{"compound": "Ba4FeBi3O12", "space_group": "Im-3m", "system": "V(O)× (next to 2 Bi), 40-atom cell", "method": "optPBE-vdW", "average DOS within approximately ±0.4 eV of the Fermi level [states/eV per atom]": 0.135, "largest atomic spin magnetic moment [Bohr magnetons]": 3.457}
{"compound": "Ag4Cu3", "space_group": "R-3m", "system": "N(i)×, 28-atom cell", "method": "DFT-r2SCAN", "average DOS within approximately ±0.4 eV of the Fermi level [states/eV per atom]": 0.290}
{"compound": "Ca2Pd3AgAs4", "space_group": "P-4m2", "system": "As(Ca)×, 40-atom cell", "method": "DFT-HSE06", "average DOS within approximately ±0.4 eV of the Fermi level [states/eV per atom]": 0.288}
{"compound": "LiMgWPd9", "space_group": "I4/mmm", "method": "rVV10", "average DOS within approximately ±0.4 eV of the Fermi level [states/eV per atom]": 0.779}
{"compound": "BaPd2Al", "space_group": "R-3m", "system": "Ga(Al), 1 in 8", "method": "r2SCAN+rVV10", "average DOS within approximately ±0.4 eV of the Fermi level [states/eV per atom]": 0.430}
{"compound": "MgTiZn", "space_group": "P4/nmm", "system": "In(Mg), 1 in 8", "method": "DFT-r2SCAN", "average DOS within approximately ±0.4 eV of the Fermi level [states/eV per atom]": 0.686}
{"compound": "PbNbF6", "space_group": "Fm-3m", "system": "Bi(Nb), 1 in 4", "method": "DFT-r2SCAN", "average DOS within approximately ±0.4 eV of the Fermi level [states/eV per atom]": 0.742}
{"compound": "Mg3La4Ag", "space_group": "P4/mmm", "system": "In(Ag), 1 in 4", "method": "r2SCAN+SOC", "average DOS within approximately ±0.4 eV of the Fermi level [states/eV per atom]": 1.002}
{"compound": "Zr4InN2", "space_group": "Cmcm", "system": "Ga substituting for In, 1 in 4", "method": "DFT-PBEsol", "remark": "doubtful: it relaxed to a cell whose proportions differ from the given one's by over 8%", "average DOS within approximately ±0.4 eV of the Fermi level [states/eV per atom]": 0.391}
{"compound": "TiNiCu4Al2", "space_group": "Pmmm", "system": "Ni(Ti)×, 32-atom cell", "method": "DFT (LDA)", "average DOS within approximately ±0.4 eV of the Fermi level [states/eV per atom]": 0.548}
{"compound": "ScIrRh6", "space_group": "Fm-3m", "method": "BLYP", "average DOS within approximately ±0.4 eV of the Fermi level [states/eV per atom]": 0.926}
{"compound": "LaMnNP", "space_group": "P4/nmm", "method": "DFT-r2SCAN", "average DOS within approximately ±0.4 eV of the Fermi level [states/eV per atom]": 0.186, "near-EF spin polarization [%]": 11.90, "largest atomic spin magnetic moment [Bohr magnetons]": 1.968}